Simulation summary

When the 4-formula-unit SrTiO3 perovskite supercell with 3 Ba substituted for Sr (lowest arrangement found, (001) film at +1% biaxial strain, space group Pmm2) is calculated with r²SCAN+rVV10 (remark: not checked against measurements; for one orientation of the dopants), the share of O in the valence band edge is 0.99, the share of Ti in the conduction band edge is 0.92 and the share of O in the conduction band edge is 0.06. When rutile TiO2 (Imma-symmetry film with -3% equibiaxial strain in the (110) plane) is calculated with r²SCAN+rVV10 (remark: not checked against measurements; functionals give different space groups), the share of O in the valence band edge is 0.96, the share of Ti in the conduction band edge is 0.93 and the share of O in the conduction band edge is 0.07. We ran r²SCAN+rVV10 on rutile TiO2 with 2 Y_Ti and 1 V_O per 8-f.u. cell (most stable configuration found, (101)-oriented film pseudomorphic on MoO2, P1 symmetry) (remark: not checked against measurements) and found that its share of O in the valence band edge is 0.99, its share of Ti in the conduction band edge is 0.93 and its share of O in the conduction band edge is 0.05. When rock-salt MgO with 1 Be for Mg in 16 formula units ((001) film at -1% biaxial strain, space group Cm) is calculated with r²SCAN+rVV10 (remark: not checked against measurements), the share of O in the valence band edge is 0.98, the share of O in the conduction band edge is 0.50, the share of Mg in the conduction band edge is 0.43 and the share of Be in the conduction band edge is 0.07.